Computed values

r²SCAN predicts that Sc4Se5S (space group C2/m, #12) has a compression modulus of 51 GPa.

r2SCAN+U predicts that CuNi4O5 (space group C2/m, #12) has a compression modulus of 206 GPa.

r2SCAN+U gives Ca4Fe14O25 (space group R32, #155) a compression modulus of 160 GPa.

r2SCAN+rVV10 predicts that Sr2Ca2Be3(SO4)F12 (space group P-4m2) has a compression modulus of 79 GPa.